DFT results

1. amorphous In-Ga-Zn-O (In:Ga:Zn = 2:3:1), In atom (with a share of the trapped electrons; neighbours O at 2.13, 2.20, 2.37 and 2.42 Å; nearest metal Zn at 2.82 Å; 5.24 Å from the defect) at interstitial H (charge -1; as a hydroxyl; nearest metals Ga at 2.5 Å, In at 2.7 Å, In at 2.8 Å, In at 3.0 Å and Ga at 3.0 Å): LAK ΔSCF on r²SCAN geometries (remark: not checked against measurements; a learned potential made the glass; it may ionize in a larger cell; metals trap two of the electrons, and in HSE06 such forms are almost never as stable as charge +1; without the cell's charged background, about 0.2 eV higher per unit of positive charge) E$_B$(In 3d) − ⟨E$_B$(In 3d, defect-free film)⟩ -0.76 eV
2. amorphous In-Ga oxide (In:Ga = 3:1), In atom (neighbours O at 2.06, 2.08, 2.09, 2.16 and 2.19 Å; nearest metal In at 3.13 Å; 2.45 Å from the defect) at an O vacancy (charge +2; the missing O was bonded to 3 In; nearest metals In at 2.4 Å, In at 2.6 Å, In at 2.8 Å, In at 2.8 Å and Ga at 2.9 Å): LAK ΔSCF on r²SCAN geometries (remark: not checked against measurements; a learned potential made the glass; without the cell's charged background, about 0.2 eV higher per unit of positive charge) E$_B$(In 3d) − ⟨E$_B$(In 3d, defect-free film)⟩ 0.19 eV
3. amorphous In-Ga-Zn-O (In:Ga:Zn = 10:1:1), In atom (with a share of the trapped electrons; neighbours O at 2.08, 2.15, 2.16 and 2.20 Å; nearest metal In at 2.96 Å; 2.75 Å from the defect) at an O vacancy (charge 0; the missing O was bonded to 3 In; nearest metals In at 2.1 Å, In at 2.2 Å, In at 2.8 Å, In at 3.6 Å and In at 3.6 Å): HSE06 ΔSCF on r²SCAN geometries (remark: not checked against measurements; a learned potential made the glass; it may ionize in a larger cell; includes a lasting rearrangement of the glass) E$_B$(In 3d) − ⟨E$_B$(In 3d, defect-free film)⟩ -0.43 eV
4. non-crystalline In-Ga oxide of metal composition In:Ga = 2:1, In atom (neighbours O at 2.03, 2.04, 2.08, 2.25 and 2.27 Å; nearest metal In at 3.14 Å; 2.27 Å from the defect) at an O vacancy (charge +2; the missing O was bonded to 4 In; nearest metals In at 2.3 Å, In at 2.3 Å, In at 2.5 Å, In at 2.7 Å and Ga at 3.8 Å): HSE06 ΔSCF on r²SCAN geometries (remark: not checked against measurements; a learned potential made the glass; without the cell's charged background, about 0.2 eV higher per unit of positive charge) E$_B$(In 3d) − ⟨E$_B$(In 3d, defect-free film)⟩ 0.28 eV